First-principles data

PBEsol predicts that a suspended (110)-oriented film, 0.8 nm in thickness, of CoAl [Pm-3m] (4 atomic layers, with 8.9 O atoms/nm² adsorbed in an ordered layer on the top face) (remark: not checked against measurements) has a surface binding energy per adsorbed O atom with respect to ½ O2 (negative if favourable, not ZPE-corrected) of -3.39 eV.

LAK on r2SCAN geometries predicts that an In atom (neighbours O at 2.08, 2.10, 2.12, 2.16 and 2.36 Å; H at 2.41 Å; nearest metal Ga at 3.06 Å; 2.41 Å from the defect) at interstitial H (charge 0; as H on metal; nearest metals Zn at 1.8 Å, Zn at 2.0 Å, In at 2.4 Å, Zn at 2.6 Å and In at 3.0 Å) in amorphous In-Ga-Zn oxide (In:Ga:Zn = 1:1:4) (remark: a learned potential made the glass; the structure isn't a minimum in HSE06; the isotropic part lacks core polarization; this form is never the stable one in HSE06) has an a_iso(¹¹⁵In) of -60.0 MHz, a principal hyperfine parameter Aii of ¹¹⁵In (smallest in magnitude) of -55.0 MHz, a principal value of A(¹¹⁵In) with the second-largest magnitude of -62.0 MHz and a ¹¹⁵In A-tensor principal value (largest by absolute value) of -64.0 MHz.

r2SCAN-D4/SMD//B3LYP-D4 predicts that H3O⁺-mediated Mo–O bond hydrolysis in MoO2(OH)–OMoO2OH (MoO3 cluster model) in aqueous solution (3 further explicit waters, etchant at 1 mol/L, hydrolysis) (remark: this method missed its lab check; probably too high, as the hydronium must stay beside the bond; includes the metal's uptake of water; the metal may hold too few waters; forms with a further bridge, which can be much lower, were left out) has a G_rel of the reactant complex (RC) at 25 °C, with the infinitely separated reactants set to zero of 15.6 kJ/mol and a ΔG of the product complex vs. separated reactants (25 °C) of 41.8 kJ/mol.

ωB97X-D3(BJ) gives gaseous CrOBr3 (name: tribromooxochromium) a Cr–O distance of 1.510 angstrom, a shortest Cr–Br bond length (central atom to ligand) of 2.245 angstrom, a largest Cr–Br separation between centre and ligand of 2.264 angstrom, a Br-Cr-Br bond angle (min.) of 104 degrees, a widest Br–Cr–Br angle of 115 degrees and a narrowest Br–Cr–O angle of 105 degrees.